DFT results

[r2SCAN ΔSCF on HSE06 geometries] SiO2 on the polar faces of 4H-SiC (model 3), Si atom (bonded to 1 H at 1.79 Å and 4 C at 1.89 to 1.93 Å; bonded to the added H; 6.4 Å into the 4H-SiC from the interface at the C face (000-1) of 4H-SiC) at interstitial H (charge -1; 7.0 Å into the 4H-SiC from the interface at the C face (000-1) of 4H-SiC) in a stack (remark: atoms' shifts narrowly missed their lab check; one small model of the interface; the frozen core made Si's shifts 12% too large in test molecules): core-level Si 2p binding-energy shift (relative to the same atom without the defect) = -0.54 eV